Simulation summary

| compound | space group | case | functional | remark | energy relative to the unstrained cell [meV/atom] | shear stress [GPa] |
|---|---|---|---|---|---|---|
| ZrO2 | P42/nmc | +2.25% shear strain between [110] and [001] | rigid-ion Morse (force field) | doubtful | 1.934 | 2.502 |